Calculated properties

WMoO6 (space group Amm2) by r²SCAN shifted to the HSE06 gap -> refractive index n (λ → ∞) 2.27, electronic contribution to the dielectric constant 5.15, optical constant n at 589 nm 2.38, birefringence in the long-wavelength limit 0.197, birefringence Δn at 589 nm 0.255, Abbe coefficient 15
LaMg2Bi2 (space group Cmcm) by r²SCAN+rVV10 -> cell volume per atom 28.3 Å^3/atom